DFT results

trigonal CGe13Si2 in P3m1, +1% (0001) biaxial strain
functional: DFT-PBEsol
density of states within about 0.4 eV of the Fermi energy: 0.090 states/eV per atom
E_strain: 2.263 meV/atom
average of the two in-plane principal stresses (tension taken as positive): 1.772 GPa

rhombohedral BiSb3S3 in R-3m, +2% (0001) biaxial strain
functional: DFT (LDA)
density of states within about 0.4 eV of the Fermi energy: 0.115 states/eV per atom

orthorhombic MoIr in Pmma
functional: vdW-DF3-opt2
density of states within about 0.4 eV of the Fermi energy: 0.681 states/eV per atom

monoclinic WTiSn2Se8 in C2/m, +1% (001) biaxial strain
functional: DFT-PBEsol
remark: doubtful: the average over energy may be far from the value at the Fermi level itself, and can even change the other way
density of states within about 0.4 eV of the Fermi energy: 0.470 states/eV per atom

rhombohedral Sb4S3 in R-3m
functional: rev-vdW-DF2
density of states within about 0.4 eV of the Fermi energy: 0.132 states/eV per atom

monoclinic Nb3Mo2VC2N4 in Cm
functional: DFT-r2SCAN
density of states within about 0.4 eV of the Fermi energy: 0.391 states/eV per atom

orthorhombic MnFe8Pd2Ni in Pmm2
functional: BEEF-vdW
remark: doubtful
density of states within about 0.4 eV of the Fermi energy: 1.049 states/eV per atom
electron spin polarization in an energy window around EF: -32.87 %
largest single-site spin moment (m_max): 2.812 μB

In2Se in Pnnm, at 8 GPa
functional: revTPSS
density of states within about 0.4 eV of the Fermi energy: 0.286 states/eV per atom

orthorhombic Sr2Bi2S7 in Imma
functional: DFT-HSE06
remark: doubtful
density of states within about 0.4 eV of the Fermi energy: 0.201 states/eV per atom

tetragonal Ta5Ga3 in I4/mcm, +0.8% (110) biaxial strain
functional: GAM
density of states within about 0.4 eV of the Fermi energy: 0.603 states/eV per atom

cubic Ni2GeS4 in Fd-3m, +3% (001) biaxial strain
functional: optB88-vdW
density of states within about 0.4 eV of the Fermi energy: 0.693 states/eV per atom

tetragonal BaVO2H in P4/mmm
functional: DFT-PBEsol
density of states within about 0.4 eV of the Fermi energy: 0.485 states/eV per atom
largest single-site spin moment (m_max): 1.013 μB

orthorhombic Ti5NbCu6 in Immm, using the Ti5NbIr6 cell parameters
functional: DFT-r2SCAN
density of states within about 0.4 eV of the Fermi energy: 1.024 states/eV per atom

NbMoCu2Al4 in C2
functional: DFT-PBEsol
density of states within about 0.4 eV of the Fermi energy: 0.619 states/eV per atom

filled skutterudite LaOs4As12, uniaxially strained by -2.4% along [111]
functional: DFT-PBEsol
density of states within about 0.4 eV of the Fermi energy: 0.542 states/eV per atom
E_strain: 6.483 meV/atom
σ (uniaxial, tension positive): -4.742 GPa

orthorhombic SrNiIn in Pnma, using the SrPtIn cell parameters
functional: DFT (LDA)
density of states within about 0.4 eV of the Fermi energy: 0.697 states/eV per atom